DFT results

Within r2SCAN, V$_2$O$_5$ (C2/m) is found to have an electronic contribution to the dielectric constant from r2SCAN of 4.64. When V2O5 (Pmmn) is measured, the electronic permittivity is 4. ZnSO4 (Pna21) was studied in r2SCAN, where its electronic contribution to the dielectric constant from r2SCAN equals 2.72. Pb$_9$TiO$_{11}$ (P4) was studied in r2SCAN, where its electronic contribution to the dielectric constant from r2SCAN equals 6.16. K$_3$GeTe$_3$ (C2/c) was studied in r2SCAN, where its electronic contribution to the dielectric constant from r2SCAN equals 5.22. Within r2SCAN, I-Cu2WS4 (I-42m) is found to have an electronic contribution to the dielectric constant from r2SCAN of 6.32. Within r2SCAN, LiGaBr4 (I-4) is found to have an electronic contribution to the dielectric constant from r2SCAN of 2.87. Within r2SCAN, BaZrSeS2 (P4/mbm) is found to have an electronic contribution to the dielectric constant from r2SCAN of 9.01. (CO2)(TeF6) (Cmmm) was studied in r2SCAN, where its electronic contribution to the dielectric constant from r2SCAN equals 1.99. Within r2SCAN, Al$_2$Te$_2$O$_9$ (R-3c) is found to have an electronic contribution to the dielectric constant from r2SCAN of 4.06. Within r2SCAN, ordered Hg$_{0.5}$Cd$_{0.25}$Zn$_{0.25}$S (Pmm2) is found to have an electronic contribution to the dielectric constant from r2SCAN of 7.37. Within r2SCAN, Na$_2$ZnSiO$_4$ (Pc) is found to have an electronic contribution to the dielectric constant from r2SCAN of 2.63. Cs$_2$GaTaSe$_5$ (C2) was studied in r2SCAN, where its electronic contribution to the dielectric constant from r2SCAN equals 5.92.